Computed values

We ran optB88-vdW on ZrNb2SiC4 (space group P3m1, no. 156) and found that its density of states N(E) averaged over approximately EF ± 0.2 eV is 0.219 states/eV per atom.
We ran r²SCAN on the Zn-Pd-Ga-Sn compound Zn3PdGa3Sn2 (space group P-62m, no. 189) (remark: doubtful: it relaxed to a cell whose proportions differ from the given one's by over 8%) and found that its density of states N(E) averaged over approximately EF ± 0.2 eV is 0.375 states/eV per atom.
When the Co-Ni-Pd compound Co6NiPd (space group Pm, no. 6) (Pm order with 67% unlike pairs) is calculated with SevenNet-0 (machine-learned potential), the average volume per atom is 11.4 Å³/atom.
When the palladium telluride PdTe5 (space group C2/m, no. 12) (+2% biaxial strain in the (001) plane, other dimensions held) is calculated with r²SCAN, the density of states N(E) averaged over approximately EF ± 0.2 eV is 0.121 states/eV per atom, the ΔE vs. the undeformed cell is 5.091 meV per atom and the mean in-plane stress σ∥ (positive = tensile) is 1.357 GPa.
We ran r²SCAN on SnSi2O6 (space group C222, no. 21) (on the lattice of Si2GeO6) (remark: doubtful) and found that its mh* (harmonic average over directions) is 2.050 m_0.
When the cobalt zinc germanide Co6ZnGe (space group P4/mmm, no. 123) (spins ferromagnetic) is calculated with LDA, the magnetization M is 0.94 μ_B/atom.
When GaBiC (space group R-3m) is calculated with LDA, the density of states N(E) averaged over approximately EF ± 0.2 eV is 0.484 states/eV per atom.
When Pb4Zn4S7Se (space group P3m1, no. 156) is calculated with rev-vdW-DF2, the average volume per atom is 26.5 Å³/atom.